At the r2SCAN+rVV10 level, the band of the rock of CH3 bonded to Hf (the lower in wavenumber of 2 such; one mode per cell) at the reacting site after the step O-H* + HfCp2Me2 → O-Hf(C5H5)2Me* + CH4 on SiO$_2$(101) (α-cristobalite, 4.9 single silanols/nm²) (simulation cell of 1.6 nm²) (remark: such values missed their lab check in r2SCAN+rVV10; the product may have lower forms; less sure, as it couples to atoms that were held) shows a ν̃_harm of 587 cm-1 and a harmonic frequency ω of the deuterated analog (D for H) of 446 cm-1.